First-principles data

Within DFT (PBEsol), a two-dimensional crystal of PbMnCl<sub>2</sub>I<sub>2</sub> is found to have a net spin moment of 0.83 μB/atom.
Within r2SCAN meta-GGA, zinc blende InP (space group F-43m) is found to have a m<sub>h</sub>* (harmonic average over directions) of 0.166 m0. As measured, it has a hole mass of 0.56 m_e (300 K).
Within rSCAN, MgZnSSe (space group R3m) is found to have a theoretical energy band gap of 0.98 eV.
Within DFT (PBEsol), Al<sub>5</sub>GaSb<sub>6</sub> (space group P31m) is found to have a ρ of 4.433 g/cm³, a mean nearest-neighbour (NN) spacing of 2.660 angstrom, an a of 7.521 angstrom, a cell length c of 7.152 angstrom and a ⟨d<sub>NN</sub>⟩ (Sb site, 4-fold coordination) of 2.667 angstrom.